With r2SCAN meta-GGA, we obtain for Co7Au (Fm-3m) a mass per unit volume of 10.76 g/cm3, an average nearest-neighbor distance of 2.552 Å, a lattice parameter a of 7.219 Å and a mean distance between the gold site and the 12 closest atoms of 2.552 Å.

Calculations on NaLaIn2Cl6 (R3) with r2SCAN meta-GGA yield a mass per unit volume of 3.160 g/cm3, an average nearest-neighbor distance of 2.844 Å, a lattice parameter a of 7.682 Å, a lattice constant c of 18.64 Å and a mean distance between the chlorine site and the 4 closest atoms of 3.010 Å.

Calculations on Ge1 Hf1 O8 Si2 (Immm, #71) with r2SCAN meta-GGA yield a mass per unit volume of 6.438 g/cm3, an average nearest-neighbor distance of 1.824 Å, a lattice parameter a of 5.755 Å, a unit-cell parameter b of 6.150 Å and a lattice constant c of 6.345 Å.

With r2SCAN meta-GGA, we obtain for Au1 In4 Ni1 (P4/mmm, #123) a mass per unit volume of 9.181 g/cm3, an average nearest-neighbor distance of 2.713 Å, a mean separation ⟨d⟩ between gold and its 8 closest neighbors of 2.834 Å and a mean separation ⟨d⟩ between nickel and its 8 closest neighbors of 2.689 Å.

Calculations on Al1 Ga3 P4 (Amm2, #38) with r2SCAN meta-GGA yield a mass per unit volume of 3.490 g/cm3, an average nearest-neighbor distance of 2.345 Å, a lattice parameter a of 3.869 Å, a unit-cell parameter b of 9.436 Å, a lattice constant c of 9.385 Å and a mean separation ⟨d⟩ between aluminum and its 4 closest neighbors of 2.367 Å.

Calculations on Ca1 Ge2 Mg1 P4 (I-4, #82) with r2SCAN meta-GGA yield a mass per unit volume of 3.028 g/cm3, an average nearest-neighbor distance of 2.409 Å, a lattice parameter a of 6.279 Å, a lattice constant c of 9.279 Å and a mean distance between the calcium site and the 4 closest atoms of 2.809 Å.

Calculations on As2 Hf1 Ir2 Zr1 (P-4m2, #115) with r2SCAN meta-GGA yield a mass per unit volume of 11.70 g/cm3, an average nearest-neighbor distance of 2.644 Å, a mean separation ⟨d⟩ between zirconium and its 4 closest neighbors of 2.652 Å and a mean separation ⟨d⟩ between hafnium and its 4 closest neighbors of 2.639 Å.

Calculations on Al1 Mo3 Zr2 (R-3m, #166) with r2SCAN meta-GGA yield a mass per unit volume of 7.678 g/cm3, an average nearest-neighbor distance of 2.789 Å, a lattice parameter a of 5.231 Å, a lattice constant c of 13.62 Å and a mean distance between the molybdenum site and the 12 closest atoms of 2.901 Å.

Calculations on H6 Ir1 Pb1 Rb1 (P3m1, #156) with r2SCAN meta-GGA yield a mass per unit volume of 6.310 g/cm3, an average nearest-neighbor distance of 1.884 Å, a lattice parameter a of 5.135 Å, a lattice constant c of 5.658 Å and a mean distance between the rubidium site and the 9 closest atoms of 2.880 Å.

Calculations on Sc6Ga2N (Fm-3m) (+0.5% biaxial strain in the (001) plane) with r2SCAN meta-GGA yield a mass per unit volume of 4.137 g/cm3, an average nearest-neighbor distance of 2.371 Å, a minimum first-shell coordination distance d_min of Ga of 3.104 Å, a maximum first-shell bond length around gallium of 3.118 Å and a strain perpendicular to the (001) plane of -0.428 %.

With r2SCAN meta-GGA, we obtain for ZrMo2CN2 (I4mm) a mass per unit volume of 8.034 g/cm3, an average nearest-neighbor distance of 2.131 Å, a lattice parameter a of 3.107 Å, a lattice constant c of 13.84 Å and a mean distance between the molybdenum site and the 6 closest atoms of 2.257 Å.

With r2SCAN meta-GGA, we obtain for Ag1 Cs2 O2 Rb3 Te1 (Pmm2, #25) a mass per unit volume of 4.015 g/cm3, an average nearest-neighbor distance of 2.697 Å, a lattice parameter a of 5.677 Å, a unit-cell parameter b of 5.826 Å, a lattice constant c of 9.876 Å and a mean separation ⟨d⟩ between cesium and its 2 closest neighbors of 2.930 Å.

With r2SCAN meta-GGA, we obtain for As1 Ga5 In1 Sb5 (P3m1, #156) a mass per unit volume of 5.501 g/cm3, an average nearest-neighbor distance of 2.624 Å, a lattice parameter a of 4.335 Å, a lattice constant c of 21.28 Å and a mean distance between the antimony site and the 4 closest atoms of 2.677 Å.

Calculations on Pb3 S1 Se2 Sn1 Te1 (Pmm2, #25) with DFT (PBEsol) yield a mass per unit volume of 7.630 g/cm3, an average nearest-neighbor distance of 2.916 Å, a lattice parameter a of 4.301 Å, a unit-cell parameter b of 8.607 Å, a lattice constant c of 6.219 Å and a mean separation ⟨d⟩ between tellurium and its 6 closest neighbors of 3.150 Å.

With r2SCAN+rVV10, we obtain for titanium(III) sulfide (R-3m, #166) a mass per unit volume of 3.591 g/cm3, an average nearest-neighbor distance of 2.426 Å, a lattice parameter a of 3.463 Å, a lattice constant c of 25.63 Å and a mean distance between the titanium site and the 6 closest atoms of 2.443 Å. Measurements on Ti2S3 (cubic, Fd-3m) find a density of 3.584 g/cm³.

Calculations on As3 La6 Sb1 Se2 (C2, #5) with r2SCAN meta-GGA yield a mass per unit volume of 6.123 g/cm3, an average nearest-neighbor distance of 3.072 Å, a lattice parameter a of 7.631 Å, a unit-cell parameter b of 13.22 Å, a lattice constant c of 7.624 Å and an angle between the a and c axes of the conventional cell of 109.4 degrees.

Calculations on Co2 Fe6 Ni1 Pd3 (C2/m, #12) with DFT (PBEsol) yield a mass per unit volume of 9.524 g/cm3, an average nearest-neighbor distance of 2.560 Å, a lattice parameter a of 7.313 Å, a unit-cell parameter b of 7.195 Å, a lattice constant c of 5.788 Å and an angle between the a and c axes of the conventional cell of 108.0 degrees.

With r2SCAN meta-GGA, we obtain for W1 Zr4 (I4/m, #87) a mass per unit volume of 8.425 g/cm3, an average nearest-neighbor distance of 2.856 Å, a lattice parameter a of 7.928 Å, a lattice constant c of 3.442 Å and a mean distance between the zirconium site and the 14 closest atoms of 3.267 Å.

Calculations on Ni2PdSn (P63/mmc) with r2SCAN meta-GGA yield a mass per unit volume of 9.876 g/cm3, an average nearest-neighbor distance of 2.471 Å, a lattice parameter a of 4.180 Å, a lattice constant c of 7.613 Å and a mean distance between the palladium site and the 8 closest atoms of 2.672 Å.

With r2SCAN meta-GGA, we obtain for SnSi3Ge3C (Cm) a mass per unit volume of 4.588 g/cm3, an average nearest-neighbor distance of 2.230 Å, a lattice parameter a of 12.56 Å, a unit-cell parameter b of 3.762 Å, a lattice constant c of 6.730 Å and an angle between the a and c axes of the conventional cell of 99.75 degrees.

Calculations on Cu2 Pb3 Se2 Te3 (R3m, #160) with r2SCAN meta-GGA yield a mass per unit volume of 8.074 g/cm3, an average nearest-neighbor distance of 2.900 Å, a lattice parameter a of 4.172 Å, a lattice constant c of 52.78 Å and a mean distance between the copper site and the 6 closest atoms of 2.794 Å.

With HSE06 hybrid DFT, we obtain for Cu2 Lu2 S5 Se1 Sr2 (Cm, #8) a mass per unit volume of 5.702 g/cm3, an average nearest-neighbor distance of 2.518 Å, a lattice parameter a of 13.09 Å, a unit-cell parameter b of 3.932 Å, a lattice constant c of 10.10 Å and an angle between the a and c axes of the conventional cell of 91.56 degrees.

With r2SCAN meta-GGA, we obtain for Na2 S2 Sr1 (P-3m1, #164) a mass per unit volume of 2.666 g/cm3, an average nearest-neighbor distance of 2.814 Å, a lattice parameter a of 4.431 Å, a lattice constant c of 7.242 Å and a mean distance between the strontium site and the 6 closest atoms of 3.067 Å.

Calculations on Al4 Ta2 Ti1 (I4/mmm, #139) with r2SCAN meta-GGA yield a mass per unit volume of 7.237 g/cm3, an average nearest-neighbor distance of 2.683 Å, a lattice parameter a of 6.636 Å, a lattice constant c of 5.394 Å and a mean distance between the titanium site and the 4 closest atoms of 2.826 Å.